| Compound | System | Functional | Remark | Log10 of the reaction probability per collision from the gas (300 °C, if the layer doesn't block it) |
|---|---|---|---|---|
| the reaction Rh(EtCp)(chd)* → Rh(chd)* + (EtCp)* on Rh(111) precovered with 1.3 (EtCp) per nm² | 1.57 nm² cell, chd: 1,3-cyclohexadiene | harmonic transition-state theory on RPBE//rev-vdW-DF2 | the path may rise further; any barrier to entering the layer is left out; only an estimate, as no saddle converged; may be too fast, as any rise to the separated fragments isn't counted | -20.7 |
| reaction HI* → H* + I* on Ru(0001) precovered with 1.9 (MeCp) per nm² | 1.59 nm² cell | harmonic transition-state theory on r2SCAN+rVV10//rev-vdW-DF2 | the same calculation in rev-vdW-DF2 missed its lab check on clean surfaces' barriers; any barrier to entering the layer is left out | 0.0 |